Relaxed structures from a DFT study of these cases:
- an O vacancy with added 2 H near the interface of SiO2 on Si(001) (model 2)
- an O vacancy near the interface of SiO2 on Si(001) (model 2)

They can include metastable forms and reference structures, such as a clean host or a free molecule. Learned potentials proposed many of the starting structures, and made any amorphous part.

A periodic cell (H8O83Si167, charge +1, net moment 1 μB), relaxed in r2SCAN:
258
Lattice="12.1738 0 0 0 12.1738 0 0.0833 -0.0539 29.9199" pbc="T T T"
H 12.117 8.183 0.056
Si 9.065 6.964 0.233
Si 7.013 10.755 0.531
Si 4.087 5.254 0.666
O 7.846 7.946 0.683
Si 0.929 0.413 0.809
O 8.595 5.589 0.949
H 3.512 1.234 1.13
Si 10.053 3.014 1.087
O 3.851 6.805 1.063
Si 11.163 7.762 1.097
O 2.034 11.425 1.148
Si 4.897 1.764 1.217
Si 0.015 4.103 1.21
Si 10.901 11.646 1.249
Si 7.303 8.861 1.943
O 2.973 9.102 1.898
Si 6.139 0.059 2.205
Si 8.728 4.59 2.237
Si 1.126 2.339 2.288
Si 4.727 3.763 2.365
Si 3.532 7.653 2.417
Si 9.912 1.15 2.475
Si 12.05 6.068 2.461
Si 10.986 9.661 2.464
Si 2.504 10.569 2.456
Si 6.729 4.27 3.53
Si 5.584 8.002 3.512
Si 7.923 0.662 3.63
Si 9.024 9.194 3.625
Si 4.352 11.5 3.613
Si 2.95 3.003 3.672
Si 1.787 6.67 3.707
Si 10.271 5.456 3.823
Si 0.624 10.226 3.832
Si 11.641 1.814 3.865
Si 6.128 6.124 4.891
Si 3.674 1.163 4.971
Si 7.303 2.476 4.985
Si 2.393 4.832 5.046
Si 9.635 7.349 5.037
Si 4.933 9.714 5.012
Si 8.485 10.997 5.017
Si 0.042 12.108 5.127
Si 10.973 3.653 5.155
Si 1.22 8.427 5.162
Si 5.484 1.828 6.344
Si 4.289 5.476 6.301
Si 1.893 0.565 6.411
Si 9.108 3.033 6.417
Si 7.851 6.702 6.401
Si 11.493 7.886 6.428
Si 3.098 9.092 6.401
Si 6.7 10.361 6.404
Si 10.331 11.541 6.404
Si 0.617 4.268 6.481
Si 6.091 0.01 7.736
Si 4.884 3.657 7.708
Si 3.68 7.264 7.735
Si 9.737 1.195 7.756
Si 1.254 2.396 7.765
Si 8.504 4.872 7.754
Si 12.147 6.087 7.807
Si 7.277 8.528 7.76
Si 10.938 9.724 7.774
Si 2.48 10.915 7.767
Si 7.921 0.583 9.103
Si 11.587 1.778 9.107
Si 3.071 3.037 9.105
Si 6.687 4.249 9.114
Si 10.317 5.461 9.143
Si 1.831 6.715 9.111
Si 5.459 7.914 9.123
Si 9.107 9.116 9.118
Si 0.624 10.33 9.107
Si 4.29 11.57 9.116
Si 10.953 3.6 10.448
Si 2.447 4.872 10.441
Si 3.67 1.202 10.482
Si 7.292 2.391 10.451
Si 6.107 6.099 10.462
Si 9.732 7.311 10.48
Si 1.229 8.529 10.496
Si 4.868 9.747 10.484
Si 8.532 10.941 10.478
Si 12.199 12.131 10.496
Si 9.121 2.961 11.796
Si 0.605 4.251 11.773
Si 4.272 5.487 11.798
Si 7.91 6.728 11.842
Si 11.549 7.938 11.839
Si 6.702 10.358 11.822
Si 1.863 0.565 11.861
Si 5.49 1.79 11.853
Si 3.041 9.184 11.861
Si 10.373 11.498 11.853
Si 1.257 2.441 13.12
Si 4.91 3.664 13.149
Si 8.51 4.822 13.076
Si 12.132 6.069 13.113
Si 3.697 7.329 13.134
Si 9.723 1.133 13.182
Si 7.364 8.596 13.21
Si 6.045 12.115 13.232
Si 10.989 9.716 13.306
Si 2.432 10.942 13.336
Si 11.604 1.796 14.428
Si 10.279 5.428 14.446
Si 1.802 6.737 14.37
Si 3.089 3.043 14.478
Si 6.739 4.265 14.509
Si 5.524 7.961 14.5
Si 7.886 0.5 14.561
Si 9.153 9.162 14.692
Si 4.287 11.491 14.717
Si 0.601 10.343 14.752
Si 2.556 4.981 15.681
Si 7.404 2.42 15.798
Si 10.98 3.601 15.753
Si 6.367 6.2 15.8
Si 3.697 1.273 15.907
Si 9.418 7.107 15.86
Si 12.151 0.143 15.991
Si 1.168 8.346 15.963
Si 4.873 9.574 16.103
Si 8.512 10.985 16.137
O 7.881 6.648 16.414
Si 0.618 4.457 16.945
Si 4.232 6.04 17.013
Si 9.332 2.615 17.139
Si 11.503 7.272 17.122
Si 10.11 0.289 17.241
Si 5.581 1.975 17.167
Si 1.83 0.894 17.271
Si 3.221 8.229 17.282
Si 6.775 9.96 17.512
O 12.143 5.836 17.587
O 5.347 3.348 18.004
H 2.203 11.951 18.176
O 6.003 0.854 18.254
Si 1.516 2.942 18.458
O 11.351 8.081 18.511
O 9.018 3.422 18.553
Si 4.3 4.393 18.666
O 3.006 8.525 18.885
O 2.933 3.589 18.999
Si 6.069 11.6 19
O 9.935 10.177 19.161
Si 7.295 8.395 19.324
O 6.27 7.124 19.45
O 8.851 7.86 19.398
Si 10.531 11.664 19.395
Si 10.262 8.651 19.538
H 0.656 2.719 19.627
O 4.607 11.294 19.63
O 12.11 11.678 19.807
O 4.929 4.917 20.058
Si 8.943 3.235 20.166
O 7.15 11.707 20.206
O 7.968 1.992 20.501
Si 2.951 8.304 20.495
H 7.06 9.208 20.539
O 10.458 2.918 20.638
Si 5.412 6.354 20.615
O 2.397 -0.007 20.738
O 9.72 0.081 20.677
O 1.453 7.878 20.93
Si 8.176 0.475 21.015
O 8.333 4.501 20.982
O 4.091 7.236 20.959
O 10.991 8.655 20.966
Si 3.705 11.229 20.966
Si 0.82 -0.032 21.1
O 3.261 9.704 21.225
O 0.345 1.433 21.56
Si 12.212 7.903 21.722
O 11.711 6.372 21.839
Si 11.336 2.468 21.933
O 6.364 6.007 21.886
O 4.586 11.699 22.228
Si 7.387 4.801 22.282
O 0.648 11.077 22.281
H 7.955 0.34 22.456
O 12.042 3.806 22.487
O 6.611 3.437 22.711
H 10.464 1.843 22.924
Si 11.95 5.312 23.024
O 0.152 8.685 23.147
Si 12.232 10.262 23.528
O 8.266 5.241 23.574
O 5.003 1.585 23.714
O 1.163 5.755 23.703
Si 4.618 0.024 23.76
O 10.714 10.788 23.769
Si 6.141 2.662 24.057
O 10.799 5.469 24.136
O 3.155 11.957 24.411
O 5.712 11.415 24.64
Si 9.414 4.87 24.663
O 7.374 1.886 24.782
O 9.575 3.26 24.807
O 0.964 10.548 24.847
O 8.215 10.694 24.77
O 3.266 5.237 24.997
O 5.655 6.361 24.964
O 6.351 8.896 24.964
Si 9.74 11.142 25.014
O 5.513 3.754 25.06
O 9.695 0.588 25.23
Si 1.679 5.401 25.178
Si 8.853 1.961 25.446
Si 6.743 10.415 25.352
Si 4.772 5.108 25.486
Si 2.389 11.013 25.47
O 1.007 3.975 25.605
Si 6.042 7.625 25.895
O 3.301 9.732 25.852
O 9.144 5.537 26.105
O 1.296 6.62 26.182
O 10.317 10.219 26.209
O 2.923 2.442 26.589
O 0.454 1.56 26.813
Si 1.388 2.91 26.771
O 7.329 7.296 26.816
O 4.806 7.912 26.894
O 2.156 11.767 26.88
O 8.729 2.236 27.032
O 6.685 10.556 26.985
O 4.741 5.158 27.105
H 3.64 2.675 27.187
Si 8.244 6.071 27.325
Si 3.704 9.019 27.257
O 11.999 8.501 27.47
Si 1.082 7.44 27.564
Si 11.127 9.883 27.553
Si 0.906 0.235 27.666
O 7.306 4.833 27.808
O 2.398 8.329 27.913
O 12.015 11.208 27.859
O 5.436 2.925 28.086
O 1.127 3.697 28.144
Si 5.767 4.518 28.16
O 5.492 0.302 28.265
O 4.408 10.063 28.294
Si 5.82 10.875 28.344
O 9.279 0.158 28.494
Si 8.859 1.724 28.539
O 9.154 6.62 28.552
O 0.911 6.293 28.718
O 9.998 9.79 28.744
Si 5.856 1.678 29.043
O 1.274 0.749 29.165
O 7.448 1.81 29.32
Si 1.295 4.802 29.285
O 9.866 2.652 29.4
O 5.47 5.135 29.616
Si 9.385 11.091 29.568
O 2.861 4.731 29.755

A periodic cell (H8O83Si167, charge +2), relaxed in r2SCAN:
258
Lattice="12.1738 0 0 0 12.1738 0 0.0833 -0.0539 29.9199" pbc="T T T"
H 12.113 8.161 0.04
Si 9.065 6.945 0.211
Si 7.037 10.74 0.545
Si 4.111 5.238 0.64
O 7.843 7.922 0.665
Si 0.929 0.409 0.823
O 8.599 5.558 0.905
O 3.847 6.784 1.039
H 3.516 1.226 1.094
Si 10.063 3.007 1.091
Si 11.159 7.75 1.087
O 2.037 11.417 1.131
Si 4.902 1.751 1.205
Si 0.028 4.096 1.205
Si 10.907 11.642 1.263
Si 7.308 8.832 1.942
O 2.973 9.092 1.871
Si 6.138 0.049 2.208
Si 8.726 4.588 2.222
Si 1.126 2.335 2.298
Si 4.731 3.753 2.352
Si 3.528 7.64 2.396
Si 2.503 10.556 2.444
Si 9.909 1.148 2.48
Si 12.049 6.062 2.457
Si 10.985 9.649 2.462
Si 6.728 4.269 3.526
Si 5.57 7.995 3.498
Si 7.916 0.661 3.634
Si 9.022 9.185 3.619
Si 4.34 11.491 3.608
Si 2.952 3.006 3.672
Si 1.786 6.675 3.698
Si 10.261 5.458 3.813
Si 0.626 10.221 3.824
Si 11.634 1.813 3.873
Si 6.112 6.122 4.89
Si 3.662 1.16 4.969
Si 7.289 2.476 4.988
Si 2.377 4.836 5.045
Si 9.623 7.346 5.042
Si 4.92 9.709 5.011
Si 8.474 10.991 5.016
Si 0.031 12.104 5.126
Si 10.951 3.654 5.154
Si 1.205 8.427 5.165
Si 5.466 1.826 6.349
Si 4.273 5.478 6.304
Si 1.875 0.564 6.413
Si 9.09 3.035 6.425
Si 7.836 6.702 6.402
Si 11.481 7.889 6.431
Si 3.083 9.094 6.402
Si 6.684 10.357 6.403
Si 10.314 11.541 6.404
Si 0.598 4.271 6.479
Si 6.069 0.006 7.741
Si 4.857 3.657 7.714
Si 3.658 7.269 7.742
Si 9.71 1.194 7.765
Si 1.225 2.398 7.767
Si 8.475 4.873 7.766
Si 12.119 6.088 7.813
Si 7.256 8.529 7.769
Si 10.912 9.729 7.783
Si 2.458 10.921 7.773
Si 7.889 0.586 9.118
Si 11.557 1.782 9.117
Si 3.04 3.038 9.113
Si 6.659 4.249 9.126
Si 1.808 6.715 9.116
Si 5.438 7.916 9.133
Si 9.081 9.124 9.131
Si 0.595 10.337 9.115
Si 4.263 11.568 9.126
Si 10.293 5.465 9.153
Si 3.635 1.204 10.493
Si 7.249 2.391 10.474
Si 10.913 3.603 10.463
Si 2.409 4.875 10.453
Si 6.066 6.097 10.478
Si 9.699 7.319 10.494
Si 1.199 8.535 10.502
Si 4.832 9.749 10.499
Si 8.491 10.95 10.503
Si 12.162 12.139 10.512
Si 9.082 2.968 11.812
Si 0.568 4.257 11.789
Si 4.234 5.483 11.816
Si 1.827 0.569 11.876
Si 5.439 1.801 11.882
Si 7.879 6.73 11.85
Si 11.523 7.945 11.853
Si 3.006 9.173 11.881
Si 6.651 10.37 11.851
Si 10.331 11.515 11.88
Si 1.217 2.448 13.139
Si 8.461 4.825 13.096
Si 12.095 6.079 13.135
Si 9.672 1.151 13.22
Si 4.845 3.669 13.191
Si 3.644 7.316 13.161
Si 7.308 8.596 13.217
Si 10.958 9.73 13.322
Si 2.391 10.945 13.35
Si 5.978 12.13 13.275
Si 1.759 6.723 14.417
Si 11.565 1.825 14.454
Si 3.02 3.057 14.53
Si 6.689 4.282 14.526
Si 10.231 5.453 14.458
Si 5.481 7.944 14.517
Si 7.817 0.53 14.599
Si 9.109 9.158 14.68
Si 0.572 10.352 14.78
Si 4.207 11.5 14.771
Si 10.932 3.634 15.777
Si 2.462 4.969 15.777
Si 6.316 6.199 15.837
Si 7.293 2.448 15.852
Si 9.355 7.123 15.868
Si 12.112 0.173 16.023
Si 3.59 1.294 15.983
Si 1.137 8.357 15.991
Si 4.821 9.557 16.112
Si 8.455 10.97 16.124
O 7.83 6.661 16.461
Si 9.264 2.663 17.113
Si 0.489 4.546 17.059
Si 4.18 6.013 17.073
Si 11.425 7.359 17.12
Si 10.033 0.317 17.198
Si 5.473 1.969 17.225
Si 3.197 8.215 17.312
Si 1.705 0.99 17.394
Si 6.755 9.906 17.495
O 12.018 5.931 17.704
O 5.131 3.25 18.166
O 5.978 0.826 18.271
H 2.079 12.057 18.31
O 11.254 8.305 18.44
O 9.038 3.511 18.553
Si 1.326 3.075 18.662
Si 4.172 4.402 18.773
O 3.049 8.545 18.93
Si 6.074 11.551 18.954
O 2.748 3.704 19.218
Si 7.264 8.379 19.34
Si 10.517 11.717 19.32
O 9.823 10.288 19.405
O 6.312 7.051 19.466
O 8.843 7.917 19.512
Si 10.236 8.732 19.591
O 4.649 11.23 19.664
O 12.064 11.837 19.872
Si 8.972 3.285 20.135
O 4.883 4.9 20.143
O 7.197 11.704 20.164
O 7.982 2.05 20.473
Si 3.006 8.287 20.523
H 6.94 9.19 20.54
O 10.507 2.731 20.56
Si 5.449 6.322 20.649
O 9.733 0.255 20.749
Si 12.128 3.01 20.7
O 2.451 -0.031 20.759
H 10.164 1.145 20.902
O 1.509 7.825 20.943
O 11.093 8.751 20.949
Si 8.025 0.552 21.032
O 4.168 7.262 21.011
Si 3.772 11.18 21.002
O 8.503 4.502 21.069
Si 0.901 12.075 21.102
O 3.238 9.695 21.284
O 0.443 1.508 21.599
Si 0.096 7.954 21.716
O 11.666 6.468 21.843
O 6.437 5.955 21.89
O 0.152 3.968 21.97
Si 7.466 4.782 22.334
O 4.636 11.678 22.25
O 0.637 11.203 22.376
H 7.851 0.412 22.473
H 0.621 1.719 22.532
O 6.731 3.381 22.719
Si 12.039 5.306 22.878
O 0.256 8.735 23.132
O 8.312 5.242 23.631
O 1.204 5.712 23.642
Si 0.091 10.273 23.6
O 5.028 1.58 23.677
Si 4.654 0.017 23.789
O 10.734 10.754 23.789
O 10.883 5.149 23.959
Si 6.176 2.637 24.066
O 3.179 11.956 24.415
Si 9.488 4.75 24.644
O 9.566 3.133 24.723
O 5.75 11.421 24.661
O 7.359 1.814 24.817
O 8.229 10.647 24.756
O 5.626 6.359 24.9
O 6.354 8.885 24.921
O 1.009 10.564 24.889
O 5.535 3.757 25.009
O 3.268 5.206 24.974
Si 9.746 11.081 25.047
Si 1.683 5.363 25.149
O 9.705 0.526 25.23
Si 6.759 10.383 25.366
Si 8.85 1.887 25.465
O 1.018 3.919 25.532
Si 4.778 5.099 25.462
Si 2.452 11.009 25.516
Si 6.091 7.591 25.839
O 3.369 9.725 25.851
O 9.304 5.433 26.094
O 1.265 6.577 26.137
O 10.336 10.148 26.212
O 2.964 2.485 26.532
O 7.44 7.215 26.641
Si 1.415 2.896 26.746
O 0.503 1.53 26.779
O 4.906 7.899 26.893
O 2.219 11.767 26.914
O 8.771 2.216 27.031
O 6.712 10.513 26.989
O 4.775 5.146 27.073
H 3.656 2.611 27.192
Si 8.322 6.013 27.264
Si 3.773 8.981 27.253
Si 1.112 7.401 27.541
O 12.045 8.481 27.457
Si 11.16 9.852 27.57
Si 0.935 0.222 27.676
O 7.336 4.805 27.727
O 2.456 8.262 27.845
O 12.05 11.187 27.812
O 5.467 2.905 28.055
O 1.136 3.702 28.095
Si 5.8 4.499 28.131
O 5.524 0.279 28.243
O 4.443 10.032 28.297
Si 5.856 10.853 28.365
O 9.298 0.134 28.48
O 9.161 6.603 28.515
Si 8.885 1.7 28.55
O 0.945 6.267 28.694
O 10.036 9.778 28.753
Si 5.872 1.659 29.034
O 1.263 0.753 29.168
O 7.465 1.795 29.305
Si 1.321 4.775 29.276
O 9.887 2.636 29.397
O 5.499 5.126 29.579
Si 9.407 11.08 29.581
O 2.897 4.697 29.708

A periodic cell (H8O83Si167, charge +2), relaxed in r2SCAN:
258
Lattice="12.1738 0 0 0 12.1738 0 0.0833 -0.0539 29.9199" pbc="T T T"
H 12.118 8.169 0.048
Si 9.067 6.937 0.196
Si 4.122 5.234 0.644
Si 7.033 10.733 0.556
O 7.847 7.913 0.657
Si 0.925 0.403 0.835
O 8.608 5.548 0.89
O 3.859 6.781 1.038
H 3.509 1.223 1.103
Si 10.064 2.999 1.09
Si 11.161 7.744 1.086
O 2.036 11.411 1.131
Si 4.896 1.746 1.212
Si 0.03 4.084 1.214
Si 10.904 11.634 1.27
Si 7.312 8.819 1.941
O 2.979 9.086 1.869
Si 6.136 0.045 2.215
Si 8.73 4.585 2.216
Si 1.129 2.327 2.309
Si 4.735 3.749 2.357
Si 3.534 7.635 2.397
Si 2.505 10.549 2.444
Si 9.91 1.144 2.484
Si 12.052 6.057 2.456
Si 10.985 9.64 2.466
Si 6.734 4.265 3.526
Si 5.575 7.987 3.5
Si 7.917 0.656 3.638
Si 9.022 9.176 3.621
Si 4.339 11.485 3.612
Si 2.956 3.002 3.679
Si 1.791 6.669 3.697
Si 10.264 5.453 3.811
Si 0.629 10.213 3.824
Si 11.634 1.807 3.88
Si 6.117 6.115 4.893
Si 3.667 1.155 4.974
Si 7.294 2.472 4.991
Si 2.381 4.832 5.049
Si 9.627 7.34 5.044
Si 4.926 9.702 5.013
Si 8.478 10.984 5.016
Si 0.036 12.097 5.129
Si 10.954 3.651 5.157
Si 1.211 8.42 5.165
Si 4.278 5.472 6.308
Si 1.881 0.558 6.418
Si 5.472 1.821 6.353
Si 9.095 3.029 6.429
Si 7.841 6.695 6.404
Si 11.487 7.881 6.432
Si 3.089 9.086 6.403
Si 6.689 10.351 6.405
Si 10.32 11.533 6.404
Si 0.602 4.266 6.483
Si 6.077 0 7.744
Si 4.863 3.652 7.718
Si 3.664 7.264 7.746
Si 9.719 1.186 7.764
Si 1.231 2.393 7.771
Si 8.481 4.867 7.77
Si 12.125 6.083 7.817
Si 7.262 8.523 7.771
Si 10.92 9.721 7.784
Si 2.466 10.913 7.776
Si 7.899 0.578 9.118
Si 11.564 1.774 9.12
Si 3.047 3.033 9.118
Si 6.666 4.245 9.131
Si 1.815 6.71 9.12
Si 5.446 7.911 9.137
Si 9.089 9.115 9.13
Si 0.602 10.329 9.118
Si 4.272 11.56 9.129
Si 10.301 5.458 9.157
Si 3.645 1.197 10.495
Si 7.264 2.385 10.473
Si 10.923 3.595 10.466
Si 2.42 4.872 10.458
Si 6.075 6.095 10.484
Si 9.707 7.313 10.496
Si 1.208 8.529 10.509
Si 4.844 9.743 10.506
Si 8.5 10.94 10.5
Si 12.169 12.13 10.515
Si 9.094 2.961 11.817
Si 0.58 4.249 11.79
Si 4.245 5.483 11.824
Si 1.836 0.557 11.877
Si 5.455 1.791 11.876
Si 7.889 6.729 11.856
Si 11.529 7.939 11.857
Si 3.016 9.167 11.888
Si 6.667 10.362 11.856
Si 10.336 11.503 11.88
Si 1.23 2.438 13.135
Si 8.475 4.824 13.098
Si 12.103 6.07 13.135
Si 9.677 1.138 13.219
Si 4.869 3.66 13.182
Si 3.656 7.315 13.178
Si 7.326 8.593 13.23
Si 10.959 9.72 13.328
Si 5.998 12.127 13.274
Si 2.401 10.937 13.357
Si 11.577 1.8 14.442
Si 1.76 6.716 14.423
Si 3.049 3.037 14.512
Si 6.705 4.28 14.527
Si 10.245 5.447 14.465
Si 5.497 7.954 14.532
Si 7.828 0.528 14.611
Si 9.118 9.16 14.707
Si 0.575 10.338 14.78
Si 4.229 11.494 14.765
Si 2.498 4.947 15.749
Si 10.923 3.601 15.758
Si 6.33 6.198 15.838
Si 7.321 2.458 15.859
Si 9.37 7.114 15.888
Si 12.114 0.154 16.018
Si 3.638 1.289 15.977
Si 1.126 8.344 16.006
Si 4.843 9.575 16.127
Si 8.473 10.986 16.148
O 7.842 6.649 16.469
Si 0.521 4.472 16.99
Si 9.286 2.632 17.139
Si 4.185 6.021 17.059
Si 10.065 0.315 17.234
Si 5.507 1.994 17.24
Si 11.445 7.283 17.155
Si 3.2 8.225 17.287
Si 1.754 0.917 17.36
Si 6.753 9.964 17.538
O 12.068 5.842 17.657
O 5.138 3.28 18.172
O 6.034 0.882 18.299
H 2.145 11.995 18.281
Si 1.389 3.002 18.575
O 9.073 3.455 18.588
O 11.292 8.053 18.581
Si 4.166 4.424 18.766
O 3.038 8.557 18.903
Si 6.127 11.627 19.029
O 2.748 3.694 19.219
O 9.916 10.207 19.151
Si 7.233 8.419 19.367
Si 10.531 11.681 19.36
O 6.253 7.106 19.497
O 8.799 7.918 19.533
Si 10.217 8.689 19.57
O 4.665 11.331 19.694
O 12.146 11.655 19.789
Si 8.992 3.331 20.186
O 4.814 4.951 20.157
O 7.237 11.775 20.221
Si 2.962 8.343 20.495
O 8.158 2.036 20.615
Si 12.147 2.957 20.584
H 6.926 9.229 20.574
O 9.837 0.106 20.715
O 10.578 3.187 20.699
Si 5.385 6.374 20.669
O 2.434 0.066 20.795
O 1.455 7.882 20.905
O 8.35 4.563 21.006
O 4.098 7.312 21.033
O 11 8.788 20.984
Si 3.752 11.25 21.003
Si 8.281 0.489 21.06
Si 0.874 12.039 21.051
O 3.164 9.77 21.222
O 0.26 1.472 21.522
Si 12.225 8.018 21.685
O 11.666 6.49 21.825
O 0.483 4.029 21.916
O 6.34 5.993 21.931
H 1.444 4.021 22.073
H 11.841 1.369 22.29
Si 7.378 4.801 22.31
O 4.603 11.661 22.288
O 0.603 11.239 22.38
H 8.062 0.322 22.497
O 6.652 3.404 22.719
Si 12.021 5.399 22.909
O 0.234 8.753 23.12
O 8.27 5.233 23.599
Si 0.075 10.296 23.599
O 4.975 1.588 23.691
O 1.183 5.734 23.684
Si 4.632 0.019 23.813
O 10.721 10.768 23.805
O 10.835 5.026 23.855
Si 6.134 2.638 24.062
O 3.165 11.953 24.453
Si 9.424 4.719 24.612
O 9.517 3.113 24.729
O 5.739 11.442 24.688
O 7.313 1.815 24.819
O 8.213 10.617 24.77
O 5.609 6.359 24.92
O 6.306 8.894 24.925
O 0.997 10.556 24.891
O 5.506 3.754 25.025
O 3.252 5.213 24.975
Si 9.722 11.07 25.058
Si 1.677 5.37 25.204
O 9.663 0.515 25.25
Si 6.737 10.384 25.375
Si 8.797 1.869 25.475
O 1.001 3.926 25.543
Si 4.764 5.098 25.479
Si 2.433 11 25.535
Si 6.072 7.6 25.849
O 3.345 9.712 25.875
O 9.297 5.449 26.046
O 1.251 6.588 26.168
O 10.325 10.138 26.22
O 2.954 2.495 26.515
O 7.441 7.232 26.625
O 0.491 1.531 26.793
Si 1.406 2.89 26.755
O 4.898 7.896 26.919
O 2.196 11.756 26.934
O 8.73 2.208 27.04
O 6.702 10.501 27
O 4.745 5.14 27.088
H 3.647 2.584 27.181
Si 8.318 6.021 27.238
Si 3.765 8.981 27.278
O 12.037 8.485 27.477
Si 1.103 7.41 27.582
Si 11.142 9.853 27.582
Si 0.916 0.22 27.692
O 7.321 4.815 27.687
O 12.024 11.192 27.826
O 2.452 8.26 27.88
O 5.473 2.9 28.055
O 1.144 3.712 28.096
Si 5.796 4.496 28.128
O 5.529 0.278 28.25
O 4.435 10.036 28.314
Si 5.854 10.85 28.378
O 9.284 0.13 28.489
O 9.159 6.592 28.495
Si 8.872 1.696 28.56
O 0.938 6.263 28.718
O 10.018 9.773 28.762
Si 5.87 1.658 29.044
O 1.25 0.756 29.179
O 7.461 1.799 29.329
Si 1.326 4.769 29.293
O 9.886 2.632 29.393
O 5.511 5.119 29.58
Si 9.395 11.078 29.593
O 2.905 4.696 29.712
